First-principles data

| formula | symmetry | functional | remark | result |
|---|---|---|---|---|
| Sr2Ca2NiMnNb2O12 | Cc | r2SCAN | - | volumetric mass density 5.21 g/cm3; energy above the convex hull of competing phases 22 meV per atom; cohesive energy (E_coh) 5.98 eV/atom |
| MgMoO3 | Cc | r²SCAN+U | - | energy of the lowest non-altermagnetic order relative to the lowest altermagnetic order -23.9 meV per magnetic atom |
| Ti4CN3 | Pm-3m | r2SCAN | - | V/N 9.6 A^3/atom |
| TiVO4 | Amm2 | r²SCAN+U | the magnetic order is undecided | total magnetic moment per atom 0.17 μB per atom |